MACE-MPA-0 (machine-learned potential) predicts that Co8In [I4/mmm] has a bulk modulus of 170 GPa.
PET-OMat-S (machine-learned potential) predicts that V$_{2}$RhGa [I4/mmm] has a bulk modulus of 179 GPa.
MACE-MPA-0 (machine-learned potential) predicts that Sc$_{6}$GeTe$_{5}$ [C2/m] has a bulk modulus of 58 GPa.
PET-OMat-S (machine-learned potential) predicts that ScRu$_{2}$CP [Cmcm] has a bulk modulus of 186 GPa.
HISS gives MgCu4Bi [F-43m] a bulk modulus of 87 GPa.
GGA-PBEsol gives ordered AlAs$_{0.8}$Sb$_{0.2}$ [Imm2] a bulk modulus of 68 GPa.
SevenNet-l3i5 (machine-learned potential) gives Zr$_{3}$GeO$_{8}$ [P$\bar{4}$3m] a bulk modulus of 211 GPa.
PET-OMat-S (machine-learned potential) gives Cu$_{3}$AgZn$_{2}$Zr$_{2}$Se$_{8}$ [C2] a bulk modulus of 56 GPa.
PET-MAD-S 1.6 (machine-learned potential) gives ordered Sn$_{2}$HgSe$_{0.5}$STe$_{1.5}$ [Pm] a bulk modulus of 36 GPa.
GGA-PBEsol predicts that V$_{3}$Ir$_{5}$ [Amm2] has a bulk modulus of 326 GPa.
MACE-MPA-0 (machine-learned potential) gives Hf$_{5}$Se$_{8}$ [C2/m] a bulk modulus of 53 GPa.
r²SCAN predicts that WAlSe$_{4}$ [C2/m] has a bulk modulus of 56 GPa.
GGA-PBEsol predicts that Rb$_{2}$NiH$_{4}$ [I4/mmm] has a bulk modulus of 15 GPa.
SevenNet-0 (machine-learned potential) predicts that BaSrAgCuO$_{4}$ [Pmmm] has a bulk modulus of 79 GPa.
MEAM (force field) gives MnFe$_{2}$Co$_{9}$ [P4/mmm] a bulk modulus of 207 GPa.
MACE-MPA-0 (machine-learned potential) gives ordered Ba$_{0.5}$Sr$_{0.5}$Al$_{2}$O$_{4}$ [Imm2] a bulk modulus of 79 GPa.
GGA-PBEsol predicts that BaCa2Zn2Ga2 [R-3m] has a bulk modulus of 34 GPa.
SevenNet-l3i5 (machine-learned potential) gives RuCo2Ni [P-6m2] a bulk modulus of 195 GPa.
GGA-PBEsol predicts that BaAg$_{2}$Ga$_{3}$ [P6/mmm] has a bulk modulus of 66 GPa.
GGA-PBEsol gives MgZrPdCu [F$\bar{4}$3m] a bulk modulus of 123 GPa.
PET-MAD-S 1.6 (machine-learned potential) predicts that GeSi$_{8}$C [R3m] has a bulk modulus of 97 GPa.
PET-MAD-S 1.6 (machine-learned potential) predicts that Ca$_{3}$LaGe$_{2}$ [Pmc2$_{1}$] has a bulk modulus of 43 GPa.
GGA-PBEsol predicts that Sc$_{5}$RuAl$_{4}$ [P4/mmm] has a bulk modulus of 94 GPa.
PET-OMAD-S (machine-learned potential) gives Sc$_{4}$Zr$_{2}$Al$_{2}$SiC [I4/mmm] a bulk modulus of 87 GPa.
PET-OMat-S (machine-learned potential) gives Y2CrMoCSi2 [Cm] a bulk modulus of 136 GPa.
PET-OMat-S (machine-learned potential) predicts that ordered In$_{0.5}$Al$_{0.5}$P$_{0.5}$Sb$_{0.5}$ [Cc] has a bulk modulus of 54 GPa.
GGA-PBEsol predicts that NaLiNb2Se4 [P-3m1] has a bulk modulus of 72 GPa.
PET-OMat-S (machine-learned potential) gives Sn$_{3}$Ge$_{4}$Se$_{2}$Te$_{5}$ [Cm] (remark: doubtful: the cell is unstable against strain in DFT) a bulk modulus of 30 GPa.
HSE predicts that La2YGa6 [R-3m] has a bulk modulus of 74 GPa.
rev-vdW-DF2 predicts that CdVO$_{3}$ [P$\bar{1}$] has a bulk modulus of 35 GPa.
rVV10 gives Li2IrI2Br4 [C2/m, No. 12] a bulk modulus of 20 GPa.
PET-OMat-S (machine-learned potential) gives Mg7InSn2 [I4/mmm] a bulk modulus of 40 GPa.